DFT results

crystal & symmetry & theory & result \\
\hline
Ba$_{3}$MgO$_{4}$ & Pm-3m & r2SCANh & calculated band gap 1.79 eV \\
SrCa2SSe2 & Immm & r2SCAN meta-GGA & volume 26.6 Å³/atom \\